First-principles data

At the HSE06 at r2SCAN's lattice level, an O–Be defect pair (O_N–Be_Ga) in wurtzite gallium nitride (0 charge state, C_3v configuration) shows an average distance between the defect Be atom and 3 neighboring N atoms of 1.734 Å and an average distance between the defect O atom and 3 neighboring Ga atoms of 1.948 Å.
According to HSE06 at r2SCAN's lattice, a C–Be defect pair (C_N–Be_Al) in wurtzite aluminum nitride in P6₃mc (0 charge state, C_3v configuration) has an average distance between the defect Be atom and 3 neighboring N atoms of 1.716 Å and an average distance between the defect C atom and 3 neighboring Al atoms of 1.938 Å.